Computed values

## half-Heusler TiCoAs, under 4 GPa
r2SCAN results
theoretical bandgap: 1.48 eV

## Te1 V3 (space group Pm-3n)
LDA results
average volume per atom: 13.9 Å^3/atom

## K2ThCu2S4 (space group C2/m), +1.5% biaxial strain in the (100) plane, other dimensions held
PBEsol results
lowest optical-branch frequency at the BZ center (negative for an imaginary mode): 67.27 cm-1

## As4 Cd1 Si2 Zn1 (space group I-4)
PET-MAD-S 1.6 (machine-learned potential) results
Hill-averaged shear modulus GH: 38.76 GPa
polycrystalline Young's modulus (Hill): 97.35 GPa
elastic tensor component C11: 103.1 GPa
elastic tensor component C12: 49.16 GPa
elastic tensor component C13: 49.42 GPa
elastic tensor component C33: 95.99 GPa